| compound | symmetry | theory | saturation magnetization [T] |
|---|---|---|---|
| Na₄Co₃PaO₈ | C2/m, monoclinic | r2SCAN+U | 0.13 |